hexagonal ZnO (P63mc) with Lu substituting for 2.78% of the Zn atoms (1.2×10²¹ cm⁻³), periodic array of neutral dopants, at the undoped r2SCAN lattice, no spin-orbit coupling
functional: TASK on r2SCAN geometries
remark: the same calculation in HSE06 missed its lab check
EF − EV: 3.181 eV
increase in the optical absorption threshold energy: 1.255 eV
m*e,opt: 0.461 m₀
Drude plasma frequency: 1.88 eV

ZnO (P63mc) with H on 2.08% of the O sites (8.8×10²⁰ cm⁻³), periodic array of neutral dopants, at the undoped r2SCAN lattice, site symmetry 3m, no spin-orbit coupling
functional: HSE06 on r2SCAN geometries
remark: this method missed its lab check; another form is close in energy, and other methods may prefer it
EF − EV: 3.480 eV
increase in the optical absorption threshold energy: 1.090 eV
m*e,opt: 0.454 m₀
Drude plasma frequency: 1.64 eV

3C-SiC crystal (F-43m) with 1.5×10²¹ phosphorus atoms per cubic centimeter incorporated on 3.12% of its silicon sites, periodic array of neutral dopants, at the undoped r2SCAN lattice, no spin-orbit coupling
functional: DFT-r2SCAN
remark: the same calculation in HSE06 missed its lab check
EF − EV: 2.338 eV
m*e,opt: 0.377 m₀
Drude plasma frequency: 2.35 eV

heavily phosphorus-doped 4H-SiC (P6_3mc) with 1.56% silicon-site substitution (7.6×10²⁰ cm⁻³), periodic array of neutral dopants, site beside 4 C (quasi-cubic), at the undoped r2SCAN lattice, site symmetry 3m, no spin-orbit coupling
functional: LAK on r2SCAN geometries
remark: the same calculation in HSE06 missed its lab check; another form is close in energy, and other methods may prefer it
EF − EV: 3.235 eV
m*e,opt: 0.455 m₀
Drude plasma frequency: 1.51 eV

Si₃Ge (P-4m2) doped to a level of 3.8×10²⁰/cm³ by replacing 3.12% of its Ge with P, ordered alloy, periodic array of neutral dopants, at the undoped r2SCAN lattice, no spin-orbit coupling
functional: DFT-r2SCAN
remark: the same calculation in HSE06 missed its lab check; the sampled k-points may miss some valleys
EF − EV: 0.811 eV
m*e,opt: 0.438 m₀
Drude plasma frequency: 1.09 eV

In2O3 (Ia-3) with H on 2.08% of the O sites (9.5×10²⁰ cm⁻³), periodic array of neutral dopants, at the undoped r2SCAN lattice, no spin-orbit coupling
functional: HSE06 on r2SCAN geometries
remark: this method missed its lab check
EF − EV: 3.769 eV
increase in the optical absorption threshold energy: 1.195 eV
m*e,opt: 0.413 m₀
Drude plasma frequency: 1.79 eV

hexagonal ZnO (P63mc) with Nb substituting for 2.78% of the Zn atoms (1.2×10²¹ cm⁻³), periodic array of neutral dopants, at the undoped r2SCAN lattice, site symmetry m, no spin-orbit coupling
functional: HSE06 on r2SCAN geometries
remark: this method missed its lab check; another form is close in energy, and other methods may prefer it
EF − EV: 3.626 eV
increase in the optical absorption threshold energy: 1.240 eV
m*e,opt: 0.443 m₀
Drude plasma frequency: 1.91 eV

hexagonal ZnO (P63mc) with Sb substituting for 2.78% of the Zn atoms (1.2×10²¹ cm⁻³), periodic array of neutral dopants, at the undoped r2SCAN lattice, site symmetry 3m, no spin-orbit coupling
functional: DFT-r2SCAN
remark: the same calculation in HSE06 missed its lab check; another form is close in energy, and other methods may prefer it
EF − EV: 2.450 eV
increase in the optical absorption threshold energy: 1.355 eV
m*e,opt: 0.538 m₀
Drude plasma frequency: 1.74 eV